compound; symmetry; system; method; electron effective mass m* [m_0]
Al2TaNbN4O2; #1; (001)-plane biaxial strain: +2%, cell clamped out of plane; DFT (PBE); 2.79
hexagonal BN; -; biaxially strained by -1% in the (0001) plane; r2SCAN meta-GGA; 0.55
Sb2Te3; -; atomically thin sheet; DFT (PBEsol); 0.09
CdZn2In2O6; #160; (11-20)-plane biaxial strain: +1.6%, cell clamped out of plane; DFT (PBEsol); 0.10